First-principles data

compound	space group	case	functional	remark	result
Si3N4	-	P migration by the interstitial mechanism, β-phase, charge -1	HSE06	this method missed its lab check	migration barrier along [0 0 1] 0.70 eV
(001) CoCaBaN2 surface	C2/m	top layer Ba, then N, from the bulk band edges	HSE06	The ionisation energy lies outside the usual range, so it may be wrong	E_vac − E_CBM -0.15 eV
Ga5As3S3	Pmm2	Pm(Ga) center, at (0, 0.35, 0.03), Wyckoff 2g, synthesis conditions most conducive to this defect	r2SCAN with HSE06 band edges	-	E_form (E_F at midgap) 1.29 eV
C30H20Co2N6O8	P-1	-	r2SCAN+rVV10	-	exfoliation energy per unit area 15.1 meV/Å^2; exfoliation energy per atom 18 meV per atom; single-layer ionization energy (IE) 3.81 eV; depth of the monolayer conduction band minimum below the vacuum level 2.38 eV
(010) FeCu2SiS4 surface	Pmn2_1	top layer Cu2S2, then SiS	r²SCAN	-	half the trace of the surface stress tensor (tensile positive) 0.2 N/m
(110) TaTi3C4 surface	Pm-3m	top layer half a layer of Ti2C2, then TiTaC2	r²SCAN	-	half the trace of the surface stress tensor (tensile positive) 0.7 N/m
Mg2NbN3	C2/c	C on N's site, site 8f at 0.16 0.43 0.07	r2SCAN with HSE06 band edges	further charges may be stable	ε(0/−) − E_v 0.58 eV; E_c − ε(0/−) 1.72 eV
delafossite CuLaO2	R-3m	C(O) center, in the growth environment that most promotes this defect	r2SCAN with HSE06 band edges	-	E_form (E_F at midgap) 8.47 eV